Calculated properties

- β-Si3N4 in P6_3/m, C_Si–P_Si center, charge +1, atom: P with 4 N at 1.55 to 1.69 Å, part of the defect: PBEsol ΔSCF on r2SCAN geometries (remark: such values missed their lab check, which had only other elements) P 2p BE shift referenced to the phosphorus-on-silicon defect with charge +1 -1.00 eV
- GaN, P_N–H_i center, charge +1, atom: P with 4 Ga at 2.18 to 2.25 Å, part of the defect: r2SCAN ΔSCF (remark: such values missed their lab check, which had only other elements) P 2p BE shift referenced to the phosphorus-on-gallium defect with charge +2 -5.41 eV, initial-state term of ΔE_B(P 2p) (reference: P on the Ga site, defect charge +2) -4.92 eV, final-state relaxation contribution to the P 2p BE shift (reference: P on the Ga sublattice at charge +2) -0.49 eV
- zinc-blende InP in F-43m, interstitial In, charge +3, atom: P with 5 In at 2.58 to 2.71 Å, 2.6 Å from the defect: HSE06 ΔSCF on r2SCAN geometries (remark: such values missed their lab check, which had only other elements; one k-point can split like atoms by about 0.3 eV) ΔE_B(P 2p) relative to the perfect crystal 1.05 eV
- 4H-SiC in P6_3mc, B_Si–P_Si center, 4H polytype, charge 0, on the Si site with 4 C at 1.89 to 1.90 Å and the Si site with 4 C at 1.88 to 1.89 Å, atom: P with 4 C at 1.82 to 1.84 Å, part of the defect: HSE06 ΔSCF on r2SCAN geometries (remark: such values missed their lab check, which had only other elements) P 2p BE shift referenced to the phosphorus-on-silicon defect with charge +1 -0.53 eV
- zinc-blende GaP in F-43m, interstitial P, charge +1, atom: P with 2 P at 2.19 Å and 1 Ga at 2.22 Å, part of the defect: PBEsol ΔSCF on r2SCAN geometries (remark: such values missed their lab check, which had only other elements) ΔE_B(P 2p) relative to the perfect crystal 0.63 eV
- low quartz (SiO2), P_Si–V_O center, charge +1, atom: P with 3 O at 1.55 to 1.56 Å and 1 Si at 2.42 Å, part of the defect: r2SCAN ΔSCF (remark: such values missed their lab check, which had only other elements) P 2p BE shift referenced to the phosphorus-on-silicon defect with charge +1 -1.29 eV, initial-state term of ΔE_B(P 2p) (reference: P on the Si site, defect charge +1) -0.83 eV, final-state relaxation contribution to the P 2p BE shift (reference: P on the Si sublattice at charge +1) -0.46 eV
- sapphire (Al2O3), P_Al defect, charge -2, atom: P with 3 O at 1.93 to 1.94 Å and 1 Al at 2.51 Å, part of the defect: r2SCAN ΔSCF (remark: such values missed their lab check, which had only other elements) P 2p BE shift referenced to the phosphorus-on-aluminum defect with charge +2 -7.55 eV, initial-state term of ΔE_B(P 2p) (reference: P on the Al site, defect charge +2) -7.65 eV, final-state relaxation contribution to the P 2p BE shift (reference: P on the Al sublattice at charge +2) 0.10 eV
- Ge, B_Ge–P_Ge center, at the measured lattice, charge 0, atom: P with 1 B at 2.06 Å and 3 Ge at 2.45 Å, part of the defect: r2SCAN ΔSCF (remark: such values missed their lab check, which had only other elements; one k-point can split like atoms by about 0.3 eV) P 2p BE shift referenced to the phosphorus-on-germanium defect with charge +1 -0.15 eV, initial-state term of ΔE_B(P 2p) (reference: P on the Ge site, defect charge +1) -0.18 eV, final-state relaxation contribution to the P 2p BE shift (reference: P on the Ge sublattice at charge +1) 0.03 eV
- m-HfO2, P_O defect, charge +1, on the O site with 3 Hf at 2.04 to 2.14 Å, atom: P with 1 O at 1.78 Å and 3 Hf at 2.48 to 2.56 Å, part of the defect: PBEsol ΔSCF on r2SCAN geometries (remark: such values missed their lab check, which had only other elements) P 2p BE shift referenced to the phosphorus-on-hafnium defect with charge +1 -5.18 eV
- zinc-blende SiGe, P_Ge–V_Si center, an ordered alloy, charge +1, atom: P with 3 Si at 2.29 to 2.31 Å, part of the defect: PBEsol ΔSCF on r2SCAN geometries (remark: such values missed their lab check, which had only other elements; one k-point can split like atoms by about 0.3 eV; less sure, as charge may have moved towards the hole) P 2p BE shift referenced to the phosphorus-on-germanium defect with charge +1 -1.10 eV